Simulation summary

| crystal | symmetry | system | functional | remark | result |
|---|---|---|---|---|---|
| Hf2ZrTiO8 | C222 | - | PBEsol | - | a 5.557 Å; length of lattice vector b 10.35 Å; unit cell dimension c 5.566 Å; ρ 6.477 g cm⁻³; mean nearest-neighbour distance 2.003 Å; minimum first-shell coordination distance d_min of Ti 1.952 Å |
| MgZnO2 | P-4m2 | (001)-plane biaxial strain: -0.75% | r2SCAN | - | static εr 7.0 |
| In2SeS | Pmn21 | - | LDA | - | conduction-band effective mass 0.18 m0 |
| WMo3S8 | Pmm2 | (010)-plane biaxial strain: +0.75% | r2SCAN+D3(BJ) | - | distance from W to its farthest first-shell neighbor 2.409 Å; (010) out-of-plane strain -0.282 % |
| Cs2FeCdC6N6 | Fm-3m | (001)-plane biaxial strain: -1.2% | PBE | - | ρ 3.148 g cm⁻³; mean nearest-neighbour distance 1.619 Å; minimum first-shell coordination distance d_min of Cs 3.792 Å; distance from Cs to its farthest first-shell neighbor 3.901 Å; (001) out-of-plane strain 0.915 % |
| NiCuAl2 | P2/m | +1% biaxial strain parallel to (001), zero out-of-plane strain | EAM (force field) | doubtful: it relaxed to a cell whose proportions differ from the given one's by over 8% | total energy per atom referenced to zero strain 1.849 meV per atom; average in-plane normal stress (+ tensile, − compressive) 2.094 GPa |
| strontium chromate(VI) (SrCrO4) | I41/amd | - | MACE-MPA-0 (machine-learned potential) | - | Voigt–Reuss–Hill shear modulus 15.19 GPa; E_VRH 41.74 GPa; elastic modulus C11 93.34 GPa; elastic modulus C12 17.43 GPa; elastic modulus C13 37.15 GPa; elastic modulus C33 151.3 GPa |
| tin monotelluride (SnTe) | R-3m | constrained to the GeTe lattice | PBE | doubtful | DOS near EF (about ±0.2 eV) 0.106 states/eV per atom |